DFT results

DFT-PBEsol run on tetragonal BaMg2AgGa (space group I4mm), same cell size and shape as BaMg2InGa finished: bulk resistivity at room temperature = 56.2 uOhm cm
DFT-r2SCAN run on Ga2NP (space group P3m1), +2.4% biaxial strain in the (10-10) plane, other dimensions held (remark: doubtful) finished: bulk resistivity at room temperature = 48.0 uOhm cm
DFT-PBEsol run on tetragonal Pd3Au (space group I4/mmm) finished: bulk resistivity at room temperature = 10.0 uOhm cm
DFT-PBEsol run on tetragonal LaRu2BGe2 (space group P4/mmm) finished: bulk resistivity at room temperature = 35.7 uOhm cm
DFT-PBEsol run on tetragonal Sc3NiCu2 (space group P4/mmm) finished: bulk resistivity at room temperature = 20.5 uOhm cm
DFT-r2SCAN run on Mo3W5 (space group Cmmm), on the lattice of Ta3W5 finished: bulk resistivity at room temperature = 7.3 uOhm cm
DFT-PBEsol run on tetragonal TiVZn4 (space group P4/mmm) finished: bulk resistivity at room temperature = 15.8 uOhm cm
DFT-PBEsol run on rhombohedral LaPtNiSi (space group R3m), same cell size and shape as LaPtNiAl finished: bulk resistivity at room temperature = 18.7 uOhm cm
DFT-PBEsol run on TaAg3 (space group P-6m2) finished: bulk resistivity at room temperature = 13.7 uOhm cm
DFT-PBEsol run on orthorhombic NiGe (space group Pnma), under uniaxial strain of +3% in the [010] direction finished: bulk resistivity at room temperature = 10.3 uOhm cm [measured: NiGe (Pnma): resistivity 16 μΩ cm (film, germanide formed on Ge at 300-500 C)]
DFT-PBEsol run on Nb3Ru (space group Immm) finished: bulk resistivity at room temperature = 9.7 uOhm cm
DFT-PBEsol run on ZrNbV4 (space group F-43m), on the lattice of TaNbV4 (remark: doubtful) finished: bulk resistivity at room temperature = 74.0 uOhm cm
DFT-PBEsol run on orthorhombic Ta6MoRh (space group Cmmm), same cell size and shape as V6MoRh finished: bulk resistivity at room temperature = 5.7 uOhm cm
DFT-r2SCAN run on rhombohedral RhPd (space group R-3m) finished: bulk resistivity at room temperature = 9.6 uOhm cm
DFT-r2SCAN run on tetragonal AlY4Ga3 (space group P4/mmm) finished: bulk resistivity at room temperature = 23.4 uOhm cm
DFT-r2SCAN run on BaLaPt4 (space group F-43m), on the lattice of CaLaPt4 finished: bulk resistivity at room temperature = 34.3 uOhm cm